DFT results

r2SCAN with HSE06's shift gives glassy Ge$_{26}$Se$_{41}$S$_{33}$ (at.%) (remark: a learned potential made the glass; this method failed a lab check: Tauc gap, between like materials) a calculated Tauc gap of 1.92 eV.

r2SCAN with HSE06's shift predicts that glassy (ZnO)$_{0.667}$(Ga$_2$O$_3$)$_{0.173}$(Al$_2$O$_3$)$_{0.16}$ (remark: a learned potential made the glass) has a refractive index at 633 nm of 1.868.

r2SCAN+D3 gives amorphous As24Sb22Ga11.5Se42.5 (remark: a learned potential made the glass) a formation energy of -0.186 eV/atom.

r2SCAN+rVV10 gives glassy H$_{35}$B$_{22}$N$_{22}$C$_{21}$ (density 2.696 g/cm³) (remark: a learned potential made the glass) a Young's modulus of 389 GPa, a mean coordination of 3.77, a mean bond length of 1.521 Å, a formation energy of -0.133 eV/atom and a pressure of 34 GPa.

r2SCAN+rVV10 predicts that amorphous N38Si32C30 at 3.120 g/cm³ (remark: a learned potential made the glass) has a Young's modulus of 302 GPa, a mean coordination of 3.47, a mean bond length of 1.692 Å, a formation energy of -0.396 eV/atom and a pressure of 5.6 GPa.

r2SCAN+rVV10 gives glassy Si$_{0.77}$Al$_{0.23}$O$_{0.94}$N$_{0.63}$ (remark: a learned potential made the glass) a density of 2.846 g/cm³, a Young's modulus of 146 GPa, a mean coordination of the cations of 4.07, a mean bond length of 1.717 Å and a formation energy of -2.15 eV/atom.

r2SCAN with HSE06's shift predicts that amorphous Si58N29C8H5 at 2.353 g/cm³ (remark: a learned potential made the glass; this method failed a lab check: refractive index) has a refractive index at 633 nm of 2.870.

r2SCAN with HSE06's shift predicts that glassy Ga$_8$Ge$_{29}$Si$_{21}$Te$_{42}$ (at.%) (remark: a learned potential made the glass; this method failed a lab check: Tauc gap, between like materials) has a calculated Tauc gap of 0.775 eV.